Computed values

At the r2SCAN+rVV10 on r2SCAN geometries level, one impact of a neutral 25 eV Ar atom on chlorinated HfO2(-111) (monoclinic) with 2.3 terminal Cl and 6.9 bridging Cl per square nanometre (θi = 0°, aim point 0.1 Å off the centre of the largest gap between the top atoms, impact parameters 0.14 Å to O (0.6 Å below the top) and 1.89 Å to Hf (0.1 Å below the top), T = 0 K, at the instant of maximum force on the projectile) (remark: not checked against measurements; one trajectory, not a mean) shows an E_pot − E_pot(slab at rest, projectile at ∞) of 12.24 eV.
At the RPBE level, O diffusion along the coincidence interface of Cu(111) with O-terminated α-quartz SiO2(0001) (4:1 coincidence cell, rotation angle 0°, SiO2 strained by 2.8% and 2.8%) (remark: the same calculation in r2SCAN missed its lab check; an idealized interface) shows a diffusion barrier of interstitial O along [-101] of 0.89 eV.
At the r2SCAN with a full core hole level, a random O atom in low-density a-InGaZnO4 model with ρ = 5.53 g·cm⁻³ (defect-free) (remark: such values missed their lab check; a learned potential made the glass) shows a mean O K-edge absorption onset over the 10 sites bonded to 1 In, 1 Ga and 1 Zn (cross-section threshold 0.25 Mb, 1 eV broadening, calibrated to the measured ZnO peak) of 531.83 eV, a mean O K-edge absorption onset over the 4 sites bonded to 1 In, 1 Ga and 2 Zn (cross-section threshold 0.25 Mb, 1 eV broadening, calibrated to the measured ZnO peak) of 532.42 eV, a 64-site mean of the normalised first moment M1/M0 of the O K-edge XAS (528–548 eV integration window, 1 eV broadening, calibrated against the measured ZnO peak) of 538.55 eV, a center of gravity of the O K-edge absorption spectrum between 528 and 548 eV (broadened by 1 eV, calibrated against the measured peak of ZnO, lowest of 64 sites) of 538.07 eV, a spectral centre of mass of the O K-edge absorption (528 to 548 eV, 1 eV smearing, calibrated using the measured peak of ZnO, maximum among 64 sites) of 539.01 eV and an O K-edge centroid scatter (1σ, 64 sites) of 0.21 eV.
At the r2SCAN+rVV10 on rev-vdW-DF2 geometries level, an ordered monolayer of C6H6O (R-OH → RO* + ½ H2, R = phenyl) on bare W(110) (4.72 molecules per nm², 2 per cell) (remark: not checked against measurements) shows a substrate work function before coating of 5.02 eV.
At the r²SCAN level, an O atom (bonded to 1 In and 2 Ga; 2.73 Å from the defect) at an O vacancy with one H 3.4 Å away (charge -1; as H on metal; the missing O was bonded to 2 In, 1 Ga and 1 Zn; the metals nearest to the vacant site are In at 1.9 Å, In at 1.9 Å, In at 2.5 Å, Zn at 2.5 Å and Ga at 3.3 Å) in amorphous oxide with a metal composition of In:Ga:Zn = 3:1:1 (remark: such values missed their lab check; a learned potential made the glass; metals trap two of the electrons, and in HSE06 such forms are almost never as stable as charge +1) shows an electric quadrupole coupling constant C_Q of the O-17 nucleus of 5.09 MHz and an asymmetry parameter η of the electric field gradient tensor of 0.64.
At the PBEsol on HSE06 geometries level, a pair made of Ti incorporated on the Al sublattice and Ge incorporated on the Al sublattice in AlN (charge -1, spin 1/2, about Cs symmetry, nucleus: Ti with 4 N at 1.88 to 2.20 Å and 1 Ge at 2.62 Å, part of the defect and with the most spin) (remark: transition-metal guests' couplings missed their lab check; the orbital term is left out, and may be large) shows an axial component of the ⁴⁷Ti hyperfine tensor, (A∥ − a_iso)/2 of 11.5 MHz.
According to PBEsol on r2SCAN+rVV10 geometries, a T-phase (P42/nmc) Hf0.5Zr0.5O2 (101) film with 3 layers of metal ions and vacuum on both sides (orientation referred to a 3.6 Å × 3.6 Å × 5.2 Å cell, cation planes alternately Hf and Zr, 4 surface O per 45 Å² on each face replaced with 2 F apiece) (remark: not checked against measurements; it may have no barrier to the lower form; only metastable) has an E_surf (mean of both faces, relative to the crystal and free HF and H2O at 0 K) of -0.62 J m⁻², an energy measured from bulk monoclinic (P21/c) and reservoirs of free HF and H2O at 0 K of -186.1 meV per cation and an absolute value of the vacuum-level discontinuity across the film of 0.05 eV.
At the HSE06 ΔSCF on r2SCAN+rVV10 geometries level, an O atom (bonded to Ga and As of the surface; accepting an H bond from O) of reacted H2O2 (split into H2O (on Ga) and O (on As and Ga)) on bare GaAs (110) substrate (θ = 0.74 nm⁻²) (remark: not checked against measurements; other products may be lower) shows an O 1s core-level shift (CLS) referenced to the O with H and O as bonded neighbors in isolated gas-phase H2O2 of -5.81 eV.
At the r2SCAN with half a core hole level, an O atom (neighbours Zn at 1.90 Å (which has 4 O), Zn at 2.02 Å (4 O), Zn at 2.04 Å (4 O), In at 2.07 Å (5 O); 2.38 Å from the defect) at an O vacancy (charge +2; the missing O was bonded to 2 In and 2 Zn; nearest metals Zn at 2.3 Å, Zn at 2.4 Å, In at 2.5 Å, In at 2.6 Å and Zn at 2.9 Å) in non-crystalline In-Zn oxide of metal composition In:Zn = 1:3 (remark: such values missed their lab check; a learned potential made the glass) shows a ΔE_onset (O K-edge XAS, relative to the same atom without the defect) of -0.20 eV and an O K-edge NEXAFS centroid shift referenced to the same atom without the defect of 0.14 eV.
At the r2SCAN ΔSCF on HSE06 geometries level, an N atom (bonded to 1 N at 1.51 Å and 2 Si at 1.80 to 1.90 Å; 3.1 Å from the defect's centre; 2.2 Å into the amorphous Si3N4 from the interface at the N face (000-1) of Al0.25Ga0.75N) at an N dangling bond (backed by two Ga and one Al) (charge +1; 0.6 Å into the Al0.25Ga0.75N from the interface at the N face (000-1) of Al0.25Ga0.75N) in a stack of Si3N4 on polar Al0.25Ga0.75N surfaces (remark: atoms' shifts narrowly missed their lab check; one small model of the interface; the defect has rebonded away from its first site) shows a N 1s core-level shift (CLS) referenced to the same atom in the defect-free cell of 3.14 eV.
According to r2SCAN ΔSCF on r2SCAN+rVV10 geometries, an In atom (bonded to 3 Cl, and to Ir of the surface) of intact adsorbed InCl3 on adsorbate-free Ir (111) facet (θ = 0.98 nm⁻²) (remark: its lab check passed, but had no case like this; its calibration, in a metal, may not carry over; at best metastable, as a reacted form is lower) has an EB(In 3d5/2) (EF = 0, calibrated to one experimental line) of 444.08 eV.
At the r2SCAN molecular dynamics level, one impact of a neutral 25 eV Cl atom on bare Si(100), with buckled dimers (p(2×2)) (incident along the normal, on a line that passes 1.79 Å from Si at the top and 0.84 Å from Si 1.4 Å below the top, slab at 0 K, depths below the host's highest atom, negative above it) (remark: one trajectory, not a mean) shows an instantaneous depth of the bombarding particle 0.8 fs into the trajectory of -3.31 angstrom, an instantaneous depth of the bombarding particle 6.1 fs into the trajectory of -2.68 angstrom, an instantaneous depth of the bombarding particle 11.3 fs into the trajectory of -2.05 angstrom, an instantaneous depth of the bombarding particle 16.5 fs into the trajectory of -1.42 angstrom, an instantaneous depth of the bombarding particle 21.6 fs into the trajectory of -0.79 angstrom and an instantaneous depth of the bombarding particle 27.2 fs into the trajectory of -0.17 angstrom.